First-principles data

IrSb3S6 [P21/m]
functional: r2SCAN+rVV10
elastic constant (C11): 64.6 GPa
elastic constant (C12): 18.3 GPa
elastic constant (C13): 22.2 GPa
elastic constant (C22): 134 GPa
elastic constant (C23): 30.1 GPa
elastic constant (C33): 38.1 GPa

EuAuIn4 [Cmcm]
functional: r2SCAN
elastic constant (C44): 17.8 GPa
elastic constant (C55): 37.7 GPa
elastic constant (C66): 18.4 GPa

BaGa2Al2 [I4/mmm]
functional: r2SCAN
elastic constant (C11): 82.1 GPa
elastic constant (C12): 30.1 GPa
elastic constant (C13): 40.7 GPa
elastic constant (C33): 96.2 GPa
elastic constant (C44): 38.4 GPa
elastic constant (C66): 35.4 GPa

C14H11ErN2O11 [P-1]
functional: r2SCAN+rVV10
elastic constant (C45): 0.9 GPa
elastic constant (C46): 0.7 GPa
elastic constant (C56): -6.5 GPa

TiNb4Mo5 [P4/mmm]
functional: r2SCAN
elastic constant (C11): 351 GPa
elastic constant (C12): 145 GPa
elastic constant (C13): 148 GPa
elastic constant (C33): 348 GPa
elastic constant (C44): 35.5 GPa
elastic constant (C66): 42.4 GPa

Sb4Te2Se [R-3m]
functional: r2SCAN+rVV10
elastic constant (C11): 86.5 GPa
elastic constant (C12): 23.7 GPa
elastic constant (C13): 22.1 GPa
elastic constant (C33): 30.9 GPa
elastic constant (C44): 22.1 GPa
elastic constant (C14): -12.4 GPa

C6H4FeN3O4S [P-1]
functional: r2SCAN+rVV10
elastic constant (C11): 17.7 GPa
elastic constant (C12): 6.5 GPa
elastic constant (C13): 8.8 GPa
elastic constant (C22): 36.8 GPa
elastic constant (C23): 8.0 GPa
elastic constant (C33): 18.4 GPa

Sc6NiGa5 [Cmmm]
functional: r2SCAN
elastic constant (C44): 71.6 GPa
elastic constant (C55): 73.5 GPa
elastic constant (C66): 15.9 GPa

KSb2 [C2/m]
functional: r2SCAN+rVV10
elastic constant (C46): -0.3 GPa

HfP2O6F2 [P-3m1]
functional: r2SCAN+rVV10
elastic constant (C11): 181 GPa
elastic constant (C12): 46.7 GPa
elastic constant (C13): 16.7 GPa
elastic constant (C33): 17.2 GPa
elastic constant (C44): 29.1 GPa
elastic constant (C14): -15.3 GPa

Y2Te2S [Ibam]
functional: r2SCAN+rVV10
elastic constant (C44): 14.5 GPa
elastic constant (C55): 25.0 GPa
elastic constant (C66): 17.6 GPa

Ca2Fe2CP2 [C2/m]
functional: r2SCAN
elastic constant (C11): 180 GPa
elastic constant (C12): 25.7 GPa
elastic constant (C13): 17.2 GPa
elastic constant (C22): 178 GPa
elastic constant (C23): 49.7 GPa
elastic constant (C33): 124 GPa

Ca2RhGa6 [C2/m]
functional: r2SCAN
elastic constant (C11): 120 GPa
elastic constant (C12): 31.1 GPa
elastic constant (C13): 62.5 GPa
elastic constant (C22): 143 GPa
elastic constant (C23): 71.4 GPa
elastic constant (C33): 114 GPa

Sr4IrGa3 [Pmm2]
functional: r2SCAN
elastic constant (C44): 23.1 GPa
elastic constant (C55): 17.7 GPa
elastic constant (C66): 24.9 GPa

Zr2MnGa8 [P4/mmm]
functional: r2SCAN
elastic constant (C11): 169 GPa
elastic constant (C12): 45.0 GPa
elastic constant (C13): 75.9 GPa
elastic constant (C33): 161 GPa
elastic constant (C44): 46.7 GPa
elastic constant (C66): 43.8 GPa

Mo2NCl7 [P-1]
functional: r2SCAN+U+rVV10
elastic constant (C24): 1.5 GPa
elastic constant (C25): -1.2 GPa
elastic constant (C26): 7.9 GPa
elastic constant (C34): -1.7 GPa
elastic constant (C35): 0.4 GPa
elastic constant (C36): 0.5 GPa

ScPd6In [P4/mmm]
functional: r2SCAN
elastic constant (C11): 196 GPa
elastic constant (C12): 142 GPa
elastic constant (C13): 142 GPa
elastic constant (C33): 192 GPa
elastic constant (C44): 79.6 GPa
elastic constant (C66): 78.0 GPa

BiIn2AlS6 [C2/c]
functional: r2SCAN+rVV10
elastic constant (C44): 6.4 GPa
elastic constant (C55): 20.3 GPa
elastic constant (C66): 15.2 GPa
elastic constant (C15): -0.3 GPa
elastic constant (C25): 0.1 GPa
elastic constant (C35): -0.8 GPa

C8H9NO9Zn [P-1]
functional: r2SCAN+rVV10
elastic constant (C45): 0.3 GPa
elastic constant (C46): -0.2 GPa
elastic constant (C56): 0.4 GPa

Al2Sn(BO3)2F2 [I41/amd]
functional: r2SCAN
elastic constant (C11): 198 GPa
elastic constant (C12): 37.7 GPa
elastic constant (C13): 42.9 GPa
elastic constant (C33): 80.6 GPa
elastic constant (C44): 42.8 GPa
elastic constant (C66): 30.3 GPa

Sc3Se [Pnma]
functional: r2SCAN
elastic constant (C11): 132 GPa
elastic constant (C12): 47.8 GPa
elastic constant (C13): 53.0 GPa
elastic constant (C22): 124 GPa
elastic constant (C23): 34.2 GPa
elastic constant (C33): 93.3 GPa

Ba8MgIn2 [C2/m]
functional: r2SCAN
elastic constant (C11): 20.8 GPa
elastic constant (C12): 8.1 GPa
elastic constant (C13): 5.3 GPa
elastic constant (C22): 27.6 GPa
elastic constant (C23): 9.2 GPa
elastic constant (C33): 21.2 GPa

Sc2NiAs [Amm2]
functional: r2SCAN
elastic constant (C44): 59.2 GPa
elastic constant (C55): 77.4 GPa
elastic constant (C66): 85.3 GPa

La2MgRh4Ge3 [P-4m2]
functional: r2SCAN
elastic constant (C11): 163 GPa
elastic constant (C12): 115 GPa
elastic constant (C13): 108 GPa
elastic constant (C33): 159 GPa
elastic constant (C44): 44.5 GPa
elastic constant (C66): 42.2 GPa